Calculated properties

formula, system, functional, remark, ionization energy [eV]
MoSe2 (molybdenum(IV) selenide), sheet, revPBE+SOC, -, 5.13
Bi3AsSeSTe4, sheet, PBEsol, doubtful, 5.17
CdS, sheet, PBEsol, -, 5.23
ZrAsBr, "sheet, +2.4% uniaxial strain in its plane, at right angles to a shortest lattice vector", PBE0@PBE, doubtful, 5.77
In6TeS5, "sheet, +1.5% uniaxial strain along a shortest lattice vector", PBE, doubtful, 6.26
GeO (germanous oxide), sheet, PBE, -, 5.47
SnBiSbTe4, sheet, HSE06@PBE, -, 5.13
WMoO6, sheet, LDA, doubtful, 8.45
Sb2S3, "sheet, +1% biaxial strain in its plane", r2SCAN+D4, -, 6.32
Sn4S5Se3, sheet, PBE, doubtful, 5.94
TiS2, sheet, PBE, -, 5.78
BiSbSe3, sheet, PBEsol, -, 5.62
SnCl2, "sheet, on the lattice of PbCl2", PBE, -, 6.75
HfPt3Se8, "sheet, +2.4% biaxial strain in its plane", optB86b-vdW, -, 5.60
Bi2InSbTe6, sheet, r2SCAN, doubtful, 5.30
MoS2 (moly disulfide), "sheet, -1.2% biaxial strain in its plane", RPBE, -, 5.78
MoTe2 (molybdenum(IV) telluride), sheet, rSCAN, -, 5.11
In2Ga2SSe3, "sheet, +1.5% biaxial strain in its plane", RPBE, doubtful, 5.55
TiSn2S6, sheet, PBE, -, 6.46
In3Ga3Se2STe3, sheet, PBEsol, doubtful, 4.79
Bi3SbTe6, "sheet, +2.4% uniaxial strain along a shortest lattice vector, other dimensions held", PBE, -, 5.34
AsI3, sheet, LDA, -, 6.21
CdCl2, "sheet, +2% biaxial strain in its plane", PBEsol, -, 8.00
PbS (lead monosulfide), sheet, PBEsol, -, 4.43
SnPbSeTe, sheet, HSE06@PBE, doubtful, 4.34
Mo2S3Te, "sheet, +3% biaxial strain in its plane", r2SCAN, -, 5.46
SnPt2S2Te3Se, "sheet, +1.2% uniaxial strain along a shortest lattice vector", PBEsol, doubtful, 5.35
HfSe2 (hafnium(IV) selenide), sheet, rVV10, -, 5.66
HgZnBr4, sheet, LDA, -, 6.88
VReSe4, sheet, LDA, -, 5.36
Ge2SeTe, "sheet, +3% biaxial strain in its plane", r2SCAN+rVV10, -, 4.75
ZrSSe, sheet, PBEsol, doubtful, 5.75